Simulation summary

## orthorhombic PbSc₂S₄ [#62]
r²SCAN results
C11: 103 GPa
C12: 40.8 GPa
C13: 55.4 GPa
C22: 137 GPa
C23: 53.5 GPa
C33: 136 GPa

## tetragonal AuInSe₂ [#84]
r2SCAN+rVV10 results
C11: 20.5 GPa
C12: 15.6 GPa
C13: 6.2 GPa
C33: 53.7 GPa
C44: 3.0 GPa
C66: 13.5 GPa

## orthorhombic CaLaIr₂Ga [#44]
r²SCAN results
C44: 23.4 GPa
C55: 34.9 GPa
C66: 49.2 GPa

## orthorhombic Mg₆GaBi [#38]
r²SCAN results
C11: 70.3 GPa
C12: 30.8 GPa
C13: 27.2 GPa
C22: 66.5 GPa
C23: 33.3 GPa
C33: 68.6 GPa

## orthorhombic TlCuHfS₃ [#63]
r²SCAN results
C44: 13.4 GPa
C55: 35.2 GPa
C66: 22.0 GPa

## trigonal Ba₃CaRu₂O₉ [#164]
r²SCAN results
C11: 241 GPa
C12: 82.3 GPa
C13: 83.8 GPa
C33: 214 GPa
C44: 84.1 GPa
C14: -8.5 GPa

## TbRhGe2 [Immm]
r²SCAN results
C11: 203 GPa
C12: 58.1 GPa
C13: 100 GPa
C22: 247 GPa
C23: 79.0 GPa
C33: 184 GPa

## monoclinic K₂CuH₂F₈ [#14]
r²SCAN results
C44: 11.0 GPa
C55: 12.9 GPa
C66: 15.9 GPa
C15: 1.9 GPa
C25: 4.3 GPa
C35: -4.6 GPa

## La2CoGaBi [P4/mmm]
r2SCAN+rVV10 results
C11: 83.0 GPa
C12: 60.2 GPa
C13: 38.0 GPa
C33: 183 GPa
C44: 35.8 GPa
C66: 26.2 GPa

## monoclinic C₃H₁₂Li₂N₆O₇S [#15]
r2SCAN+rVV10 results
C11: 83.5 GPa
C12: 23.1 GPa
C13: 17.4 GPa
C22: 63.2 GPa
C23: 15.0 GPa
C33: 29.8 GPa

## tetragonal Mo₂Ru₅SiB₂ [#127]
r²SCAN results
C11: 546 GPa
C12: 218 GPa
C13: 178 GPa
C33: 611 GPa
C44: 198 GPa
C66: 150 GPa

## orthorhombic YCd₃ [#63]
r²SCAN results
C11: 70.2 GPa
C12: 57.2 GPa
C13: 52.2 GPa
C22: 97.8 GPa
C23: 31.7 GPa
C33: 123 GPa

## tetragonal NpCu₄Al₈ [#139]
r²SCAN results
C11: 222 GPa
C12: 67.1 GPa
C13: 59.7 GPa
C33: 216 GPa
C44: 74.7 GPa
C66: 84.8 GPa

## monoclinic Mn₄FeC₂ [#5]
r²SCAN results
C11: 241 GPa
C12: 58.4 GPa
C13: 64.0 GPa
C22: 245 GPa
C23: 74.0 GPa
C33: 298 GPa

## Ta2NiGe [P-1]
r²SCAN results
C24: 6.9 GPa
C25: 5.3 GPa
C26: -17.2 GPa
C34: -19.1 GPa
C35: -12.8 GPa
C36: 3.0 GPa

## CdC2O2N2H6I2 [P-1]
r2SCAN+rVV10 results
C11: 30.4 GPa
C12: 10.9 GPa
C13: 8.6 GPa
C22: 20.5 GPa
C23: 15.3 GPa
C33: 39.0 GPa

## orthorhombic Ba₂Ag₂ZnO₂Se₂ [#64]
r²SCAN results
C44: 29.8 GPa
C55: 31.3 GPa
C66: 31.3 GPa

## ScTiIn [Cmcm]
r²SCAN results
C44: 35.0 GPa
C55: 75.7 GPa
C66: 34.3 GPa

## BaPdPt [Imma]
r²SCAN results
C44: 37.3 GPa
C55: 41.5 GPa
C66: 25.5 GPa

## Hf5NbC6 [C2/m]
r²SCAN results
C46: 10.3 GPa

## trigonal ZrTiInN [#164]
r²SCAN results
C11: 270 GPa
C12: 82.2 GPa
C13: 79.5 GPa
C33: 265 GPa
C44: 94.3 GPa
C14: -8.3 GPa

## tetragonal Y₄ScMg₅ [#123]
r²SCAN results
C11: 62.5 GPa
C12: 35.4 GPa
C13: 38.7 GPa
C33: 60.5 GPa
C44: 47.8 GPa
C66: 45.1 GPa

## tetragonal MgZr₂Ir₉ [#123]
r²SCAN results
C11: 393 GPa
C12: 221 GPa
C13: 219 GPa
C33: 390 GPa
C44: 184 GPa
C66: 188 GPa

## tetragonal Ba₂FeSnO₆ [#123]
r2SCAN+U results
C11: 270 GPa
C12: 95.3 GPa
C13: 96.2 GPa
C33: 264 GPa
C44: 105 GPa
C66: 106 GPa